Computed values

[r²SCAN+rVV10//rev-vdW-DF2] reaction SiHCl3* → SiHCl2* + Cl* on Si-terminated Mo3Si(110) precovered with 8.9 Cl per nm², slab cell with a surface area of 1.35 nm² (remark: the same calculation in rev-vdW-DF2 missed its lab check on clean surfaces' barriers; the saddle has no imaginary mode on a rigid slab; the surface itself rearranges; the layer rearranges into a higher form than its reference, and a lower one may exist; DFT didn't follow the whole path; the saddle is mainly another motion than the bond's breaking): activation barrier from the adsorbed reactant = 3.55 eV, energy of the transition state relative to the gas-phase reactant = 3.14 eV